Simulation summary

Within DFT-PBEsol, Cu2CdSnO4 [P-3m1] is found to have an a-axis lattice constant of 3.412 Å, a lattice parameter c of 11.49 Å, a ρ_calc of 6.055 g/cc, a nearest-neighbor distance averaged over all atoms of 1.899 Å, a smallest first-neighbour distance of oxygen of 1.752 Å and a first-shell O bond distance (max.) of 1.851 Å. Within DFT-PBEsol, orthorhombic Mg3CdF8 [Cmmm, #65] (+1.5% strain applied along the [100] axis) is found to have an energy difference ΔE with respect to the unstrained lattice of 1.215 meV/atom and a σ (uniaxial, tension positive) of 2.219 GPa. orthorhombic Nb2ZrMoO8 [Pmm2, #25] was studied in PW91, where its DOS within ~0.4 eV of EF equals 0.830 states/eV per atom. Within PBE+D3(BJ), hexagonal SnMo3S8 [P-6m2, #187] is found to have a ρ_calc of 5.003 g/cc, a nearest-neighbor distance averaged over all atoms of 2.447 Å, an a-axis lattice constant of 3.258 Å, a lattice parameter c of 23.94 Å and an average nearest-neighbor distance at the 6-coordinate Sn site of 2.513 Å. tetragonal Sr2HfSnO6 [P4/mmm, #123] was studied in DFT-HSE06, where its calculated smallest direct gap equals 5.130 eV. In experiments on Mg3Bi2 (P-3m1), the formation enthalpy is -155 kJ/mol (La2O3 type (D5_2), 298 K). alpha-Mg3Bi2 [P-3m1, #164] was studied in LAK, where its formation energy equals -0.11 eV per atom. Within DFT-r2SCAN, trigonal MgZnO2 [P3m1, #156] (+3% strain applied along the [11-20] axis) is found to have an energy difference ΔE with respect to the unstrained lattice of 3.962 meV/atom and a σ (uniaxial, tension positive) of 3.552 GPa. orthorhombic IrMoO5 [Amm2, #38] (under biaxial strain of -2.4% in the (001) plane, other dimensions fixed) was studied in DFT-PBE, where its DOS within ~0.2 eV of EF equals 0.275 states/eV per atom, its energy difference ΔE with respect to the unstrained lattice equals 29.64 meV/atom and its mean biaxial stress (tension positive) equals -15.92 GPa. InGaSe2 [P-6m2] was studied in GW (G0W0@PBE), where its calculated smallest direct gap equals 1.039 eV. orthorhombic Ba2SrTi3O9 [Amm2, #38] (-0.5% biaxial strain parallel to (001)) was studied in SevenNet-l3i5 (machine-learned potential), where its energy difference ΔE with respect to the unstrained lattice equals 0.628 meV/atom and its mean biaxial stress (tension positive) equals -1.544 GPa. hexagonal Ca3FeN3 [P6_3/m, #176] (under biaxial strain of +1% in the (0001) plane, other dimensions fixed) was studied in AM05, where its DOS within ~0.4 eV of EF equals 0.328 states/eV per atom and its largest on-site spin moment equals 1.737 μB. Within PW91, an ultrathin sheet of GeBiInTe4 (remark: doubtful: the gap is so narrow that the bands may be crossed or inverted) is found to have a calculated smallest direct gap of 0.721 eV.